## NbP (space group I41md)
PBE results
formation energy: -1.05 eV per atom

## ordered Cd<sub>0.25</sub>Zn<sub>0.75</sub>O(11-20) surface (space group P3m1, #156), 6.7 Å film
PBE results
electron affinity: 4.82 eV

## ordered W<sub>0.25</sub>Mo<sub>0.75</sub>S<sub>0.75</sub>Se<sub>1.25</sub> (space group P3m1, #156), Sb substituting for S (site 2 of 3), 1 in 9
PBE+D3(BJ) results
calculated widest gap near the Fermi level: 0.497 eV
calculated gap between filled and empty levels: 0.000 eV

## ordered SrZr<sub>0.5</sub>Ti<sub>0.5</sub>O<sub>3</sub> (space group P4mm, #99)
PBE results
volume: 13.5 Å³ per atom